Calculated properties

Co3Pt6Cu2Ni (C2/m) by DFT (PBEsol) => ΔH_mix relative to CoPt₂Cu (R3̄m) and CoPt₂Ni (R3̄m) 6.543 meV per atom, Poisson's ratio νH in the Hill approximation 0.309, longitudinal acoustic velocity (polycrystalline average) 4.899 km/s, transverse wave speed cT in a polycrystalline solid 2.573 km/s, θD from elastic constants 362.8 K